Computed values

HfZrO4 (space group Cmmm), Ti on Zr's site, with the pure elements as reservoirs
functional: HSE06
remark: a hybrid suits this metal reservoir poorly; not checked against measurements
formation energy with Fermi level in mid gap: 1.45 eV
most stable charge with Fermi level in mid gap: 0.00 e
formation energy with Fermi level at valence band top (charge +2): 0.44 eV
formation energy with Fermi level at valence band top (charge 0): 1.45 eV
formation energy with Fermi level at valence band top (charge -1): 5.03 eV
formation energy with Fermi level at valence band top (charge -2): 10.16 eV

a 2-atom Ta cluster on hydroxylated α-Al2O3(0001), with 15.3 bridging OH per nm², lowest form found, unreacted with the surface
functional: rev-vdW-DF2
remark: the same calculation in r2SCAN+rVV10 missed its lab check; rests on an intact structure that is metastable against reacting with the surface
binding energy per atom against isolated adatoms (positive if bound): 1.90 eV
energy to detach one atom as an isolated adatom: 3.80 eV
energy per atom relative to the bulk metal: 4.89 eV
binding energy per atom against free atoms (positive if bound): 3.36 eV